formula & space group & case & method & remark & result \\
\hline
Rb3VO(CO3)(O2)2 & Cm & p-type conduction & HSE06 with spin–orbit coupling & The holes are so heavy that they may hop rather than move in bands, which the calculation assumes & maximum PF/τ at room temperature 2.5 ×10¹⁰ W/(m K² s); maximum PF/τ at 600 K 1.5 ×10¹⁰ W/(m K² s); maximum PF/τ at 900 K 1.2 ×10¹⁰ W/(m K² s) \\
Cs2Ag2HfS4 & C222 & - & r2SCAN+rVV10 & - & root mean square displacement (RMSD) of Hf along the crystallographic a axis at 298 K 0.093 angstrom; root-mean-square displacement of hafnium atoms along b at 298 K 0.106 angstrom; Hf c-axis RMS displacement at 298 K 0.092 angstrom; root mean square displacement (RMSD) of S along the crystallographic a axis at 298 K 0.119 angstrom; root-mean-square displacement of sulfur atoms along b at 298 K 0.130 angstrom; S c-axis RMS displacement at 298 K 0.120 angstrom \\
KPrS2 & R-3m & temperature: 300 K & r2SCAN+rVV10 & - & intragrain lattice thermal conductivity along a for a grain size of 100 nm 4.0 W/(m K); lattice thermal conductivity κL of an individual 100 nm crystallite along the b axis 4.0 W/(m K); c-axis κph within one 100 nm crystallite 1.5 W/(m K) \\
Ca5Ge2P6 & Pbam & temperature: 300 K & r²SCAN & - & median heat-carrier MFP 20 nm; median heat-carrier speed 2.9 km s⁻¹; median lifetime of the phonons responsible for heat conduction 6.8 ps \\
BaSc2S4 & Pnma & p-type conduction & HSE06 with spin–orbit coupling & - & Seebeck coefficient at 900 K and a carrier concentration of 1e+18 cm⁻³ 673 uV/K; Seebeck coefficient at 900 K and a carrier concentration of 1e+19 cm⁻³ 475 uV/K; Seebeck coefficient at 900 K and a carrier concentration of 1e+20 cm⁻³ 284 uV/K; Seebeck coefficient at 900 K and a carrier concentration of 1e+21 cm⁻³ 124 uV/K \\
InAsO4·H2O & P-1 & - & r²SCAN & - & static εr 7.9 \\
MgAs2Te4 & R-3m & - & r2SCAN and r2SCAN+rVV10 & - & highest polar LO phonon frequency 262 cm⁻¹ \\
CdZnS2 & Cm & - & r²SCAN & signs depend on the cell's orientation & electronic contribution to the electro-optic coefficient r11 -1.81 pm/V; electronic contribution to the electro-optic coefficient r42 1.44 pm/V; electronic contribution to the electro-optic coefficient r23 1.46 pm/V; electronic contribution to the electro-optic coefficient r31 1.09 pm/V; electronic contribution to the electro-optic coefficient r53 1.11 pm/V; electronic contribution to the electro-optic coefficient r33 -0.96 pm/V \\
perite (PbBiO2Cl) & - & temperature: 300 K & r²SCAN & - & intragrain lattice thermal conductivity along a for a grain size of 100 nm 3.0 W/(m K); lattice thermal conductivity κL of an individual 100 nm crystallite along the b axis 0.67 W/(m K); c-axis κph within one 100 nm crystallite 3.2 W/(m K) \\
AgZn2AlSe4 & I-42m & p-type conduction & r2SCAN with spin–orbit coupling & - & Seebeck coefficient at room temperature and a carrier concentration of 1e+18 cm⁻³ 506 uV/K; Seebeck coefficient at room temperature and a carrier concentration of 1e+19 cm⁻³ 316 uV/K; Seebeck coefficient at room temperature and a carrier concentration of 1e+20 cm⁻³ 164 uV/K; Seebeck coefficient at room temperature and a carrier concentration of 1e+21 cm⁻³ 74 uV/K \\
NaBa3BiO6 & R-3c & conduction-band electrons & HSE06 with spin–orbit coupling & - & Seebeck coefficient at 900 K and a carrier concentration of 1e+18 cm⁻³ -564 uV/K; Seebeck coefficient at 900 K and a carrier concentration of 1e+19 cm⁻³ -368 uV/K; Seebeck coefficient at 900 K and a carrier concentration of 1e+20 cm⁻³ -182 uV/K; Seebeck coefficient at 900 K and a carrier concentration of 1e+21 cm⁻³ -49 uV/K \\
Ba4SnS5 & I4 & - & r²SCAN & - & ordinary refractive index 2.317; n (E ∥ c) 2.266 \\
thallium vanadium sulfide & I-43m & - & r2SCAN+rVV10 & - & nearest-neighbour bond length d(V–S) 2.15 angstrom; nearest-neighbour bond length d(Tl–S) 3.06 angstrom \\
α-zinc metaphosphate & - & p-type conduction & r2SCAN with spin–orbit coupling & - & Seebeck coefficient at 900 K and a carrier concentration of 1e+18 cm⁻³ 882 uV/K; Seebeck coefficient at 900 K and a carrier concentration of 1e+19 cm⁻³ 684 uV/K; Seebeck coefficient at 900 K and a carrier concentration of 1e+20 cm⁻³ 485 uV/K; Seebeck coefficient at 900 K and a carrier concentration of 1e+21 cm⁻³ 288 uV/K \\
Mn5CrO12 & C2/m & temperature: 300 K & r2SCAN+U+rVV10 & - & phonon thermal conductivity along the a axis 84 W/(m K); lattice thermal conductivity along [010] 76 W/(m K); κ_lat (c axis) 6.1 W/(m K) \\
Sr6HoSc(BO3)6 & R-3 & - & r²SCAN & - & Sr c-axis RMS displacement at 298 K 0.084 angstrom; Sr RMS displacement ⊥ c at 298 K 0.087 angstrom; Ho c-axis RMS displacement at 298 K 0.068 angstrom; Ho RMS displacement ⊥ c at 298 K 0.074 angstrom; Sc c-axis RMS displacement at 298 K 0.065 angstrom; Sc RMS displacement ⊥ c at 298 K 0.071 angstrom \\